Calculated properties

formula, symmetry, functional, remark, result
Y₂RhAuAl₄, "Amm2, orthorhombic", r²SCAN, "metallic, and in good metals electrons carry most of the heat", Wiedemann–Franz electronic thermal conductivity at room temperature 24 W/(m·K); Pugh ratio (K/G) 1.74; longitudinal speed of sound 5.21 km/s; shear sound velocity 2.97 km/s; average speed of sound 3.31 km/s; θD 368 K; theoretical minimum κL 0.87 W/(m·K)
Sc₄RhIr₂Ga, "R3̄m, rhombohedral", r²SCAN, -, plasma frequency 4.30 eV; root-mean-square Fermi velocity 5.74 ×10⁵ m/s; ρλ 15.9 ×10⁻¹⁶ Ω m²; min. plasma freq. 4.03 eV; max. plasma freq. 4.43 eV; product of resistivity and electron mean free path along the most favourable axis 15.2 ×10⁻¹⁶ Ω m²
MgThNpO6, P-31c, r2SCAN+U, -, "unsigned on-site spin magnetic moment (Np, w/ SOC) 0.98 μB"
CeScS3, Cmcm, HSE06, -, calculated band-gap energy 1.1 eV